Computed values

Meep, on r2SCAN gives rhombohedral Si2 V3 W3 in R32 a polarization extinction ratio (PER) of the wire grid at 193 nm of 23.1 dB and a WGP transmission T (λ = 193 nm) of 30 %.
Meep, on r2SCAN+rVV10 with the gap of HSE06 gives SrBi2O4 in C2/m a polarization extinction ratio (PER) of the wire grid at 193 nm of 52.9 dB and a WGP transmission T (λ = 193 nm) of 28 %.
Meep, on r2SCAN gives tetragonal In3 Tm2 in P4/m a polarization extinction ratio (PER) of the wire grid at 193 nm of 11.2 dB and a WGP transmission T (λ = 193 nm) of 28 %.
Meep, on r2SCAN+rVV10 gives orthorhombic Ba2 Bi4 Cd3 in Cmce a polarization extinction ratio (PER) of the wire grid at 193 nm of 8.6 dB and a WGP transmission T (λ = 193 nm) of 25 %.